DFT results

Crystal	Case	Method	Remark	net Mo GPC at 400 °C [atoms/nm²]
thermal ALD of Mo on Mo(321) using Mo(CO)6 and N2H4	doses: 10 Pa for 2 s then 100 Pa for 10 s, with 5 s purges	a mean-field microkinetic model on optB88-vdW//rev-vdW-DF2 (worse than guessing on published processes)	this model missed its lab check; every site acts as a step edge in the model; the model has no sink for the precursor's carbon, so any that stays limits growth; saturation is unsure, as dense layers rebuild the surface; unlimited, CVD-like growth from an endless supply of gas, with solid C favoured	3100